Calculated properties

At the r²SCAN level, K5 Pd4 Rb3 S4 Se4 (P1) shows a mean K–neighbor distance (11 nearest neighbors) of 3.487 Å.
According to r²SCAN, K7RbPd4S4Se4 (P1) has a mean K–neighbor distance (11 nearest neighbors) of 3.460 Å.